Simulation summary

barium ruthenate (space group P63mc, no. 186), Fe_Ru, 25% Fe-doped; r2SCAN (remark: doubtful: the cells may be in different spin or electronic states, so their differences needn't come from the stated change); average DOS within approximately ±0.4 eV of the Fermi level 0.289 states/eV per atom; near-EF spin polarization -63.82 %; total spin moment per cell 6 μ_B; largest atomic spin magnetic moment 1.594 μ_B
CaIn5Pt (space group P4/mmm, no. 123), Fe_Pt, sublattice concentration 1/4; r2SCAN; average DOS within approximately ±0.4 eV of the Fermi level 0.355 states/eV per atom; near-EF spin polarization -7.21 %; total spin moment per cell 2.257 μ_B; largest atomic spin magnetic moment 2.604 μ_B
PtV7 (space group I4/mmm, no. 139); MACE-MPA-0 (machine-learned potential); bulk modulus B0 212 GPa
Pb4SnTe5 (space group I4/mmm, no. 139), (110) surface, 9.6 Å thick; r²SCAN+rVV10; E_vac − E_CBM 3.7 eV
trivanadium heptoxide (space group Pmmn, no. 59); PBEsol+DMFT; largest long-lived d-shell local moment in the paramagnetic state 0.962 μ_B; max. instantaneous d moment 1.659 μ_B
C3Sc4 (space group I-43d, no. 220), Fe_Sc, sublattice concentration 1/16; PBEsol+DMFT; largest long-lived d-shell local moment in the paramagnetic state 3.423 μ_B; max. instantaneous d moment 3.613 μ_B
Al3Ba5Ga2Sn (space group P-6m2, no. 187); PBEsol; average DOS within approximately ±0.4 eV of the Fermi level 0.462 states/eV per atom; polycrystalline shear modulus in the Voigt-Reuss-Hill approximation 23.19 GPa; E_VRH 56.92 GPa; C11 68.47 GPa; C12 16.10 GPa; C13 18.66 GPa
CoNi5 (space group P2/m, no. 10), (001) surface, 6.0 Å thick; MACE-MPA-0 (machine-learned potential); E_surf 2.1 J m-2